## tetragonal barium zirconate (I4/mcm), C-for-O substitution (6-fold site), 1 out of 24
HISS results
computed largest gap near EF: 2.998 eV
computed occupied-unoccupied gap: 2.998 eV
cell spin magnetic moment: 2 μB
highest spin magnetic moment among all atomic sites: 1.206 μB
measured: undoped BaZrO3 (cubic perovskite, Pm-3m): band gap = 5.3 eV

## Ba2CdH6 (I4/mmm)
r2SCAN meta-GGA results
length of lattice vector a: 4.232 Å
c-axis length: 14.94 Å

## trigonal vanadium titanium tantalum carbide (VTiTaC3) (P3m1)
TM results
N(E) within ~0.4 eV of EF: 0.355 states/eV per atom

## tetragonal intermetallic Ti2In5 (P4/mbm), Hf-for-Ti substitution, 1 out of 8
HSE06 hybrid DFT results
N(E) within ~0.4 eV of EF: 0.486 states/eV per atom

## monoclinic Hf4NO (P21/c)
SevenNet-0 (machine-learned potential) results
lowest optical phonon frequency at Γ (imaginary shown as negative): -126.9 cm^-1

## tetragonal lithium tellurate (P4122)
DFT (PBEsol) results
relative permittivity εr (electronic contribution, averaged over directions): 3.422
isotropically averaged refractive index n(λ → ∞): 1.850
optical birefringence (extraordinary minus ordinary): 0.036

## rhombohedral magnesium zinc oxide (MgZn6O7) (R3m)
DFT (PBEsol) results
Voigt–Reuss–Hill shear modulus: 40.56 GPa
Hill-averaged Young's modulus: 111.0 GPa
C11: 214.7 GPa
C12: 113.1 GPa

## tetragonal FeLaCN (P4/nmm)
r2SCAN+rVV10 results
formation enthalpy: -0.6 eV/atom